Calculated properties

We ran PBE on a nanosheet of WSeTe (remark: doubtful) and found that its E_vac − E_CBM is 3.24 eV. We ran MS2 on a nanosheet of ZnHgBr4 (constrained to the CdZnBr4 lattice) and found that its E_vac − E_CBM is 4.57 eV. We ran r2SCAN on a sheet of InGaSSe and found that its E_vac − E_CBM is 4.12 eV. We ran HSE06@PBE on a nanosheet of Sn4S5Se3 (remark: doubtful) and found that its E_vac − E_CBM is 4.90 eV. When a sheet of Pt3TeSSe4 (+1.6% uniaxial strain along a shortest lattice vector, other dimensions held) is calculated with PBEsol (remark: doubtful), the E_vac − E_CBM is 4.59 eV. When a sheet of W2MoTe2SSe3 (+1.5% biaxial strain in its plane) is calculated with PBEsol (remark: doubtful), the E_vac − E_CBM is 3.87 eV. When a sheet of Hf3TiS8 (-1% biaxial strain in its plane) is calculated with PBE, the E_vac − E_CBM is 5.56 eV. We ran r2SCAN on a nanosheet of Pb2SSe (strained +2% along both in-plane axes) (remark: doubtful) and found that its E_vac − E_CBM is 2.86 eV. We ran PBE on a nanosheet of GeS (strained +0.5% along both in-plane axes) (remark: doubtful: it relaxed to a cell whose proportions differ from the given one's by over 8%) and found that its E_vac − E_CBM is 3.32 eV. When a nanosheet of Bi5SbSeTe8 is calculated with PBEsol, the E_vac − E_CBM is 4.53 eV. When a nanosheet of Al6Se5S is calculated with PBE, the E_vac − E_CBM is 3.86 eV. When a nanosheet of CdSnSe2 (+1.5% uniaxial strain along the shortest lattice vector) is calculated with HSE06@PBE (remark: doubtful), the E_vac − E_CBM is 3.92 eV.